Computed values

| compound | symmetry | functional | theoretical electronic band gap [eV] |
|---|---|---|---|
| BaRuO4 | #141 | r²SCANh | 2.11 |